Simulation summary

Calculations on (dimethylamino)dimethyl(octyl)silane adsorbed on clean TiN(100) (lateral cell area 1.78 nm², under 10 Pa of gas) with transition-state theory on optB88-vdW//r2SCAN+rVV10 (remark: not checked against measurements; crowded by its periodic images) yield a log10 of the equilibrium fractional coverage by the intact molecule at 250 °C, ignoring reactions of -0.1.

With transition-state theory on HSE06-D3(BJ)//r2SCAN+rVV10, we obtain for Si2H6 adsorbed on amorphous HfO2 with 6.7 OH per nm² (1.19 nm² cell, gas at 10 Pa) (remark: not checked against measurements; one patch of a glass that a learned potential made) a log10 of the equilibrium fractional coverage by the intact molecule at 250 °C, ignoring reactions of -4.2.

Calculations on the reaction [C4H9S]* + Si(OH)(OtBu)3 → OH* + [C4H9S]Si(OtBu)3 (Si(OH)(OtBu)3 = tris(tert-butoxy)(hydroxy)silane) at a full inhibitor layer of butanethiol (bound by BuSH → C4H9S* + ½ H2; 6.1 per nm²) on bare Cu(111) slab (in-plane cell area 1.48 nm²) with optB88-vdW//r2SCAN+rVV10 (remark: not checked against measurements; a surface atom is drawn up, over an unknown barrier; an inhibitor lifts off the surface, over an unknown barrier; from a constrained structure, not a true saddle) yield a TS energy relative to separated reactants of 3.59 eV and an Ea from the adsorbed state of 4.41 eV.

Calculations on the reaction RuO4 → RuO3* + O* at a full inhibitor layer of diethyl sulfide (bound by Et2S → C2H5S* + C2H5*; 2.5 per nm²), less one molecule per cell, on bare Ru(0001) slab (in-plane cell area 1.57 nm²) with r2SCAN+rVV10 (remark: not checked against measurements; the inhibitors move aside, over an unknown barrier) yield a reaction energy from the separated reactants to the adsorbed products of -4.94 eV.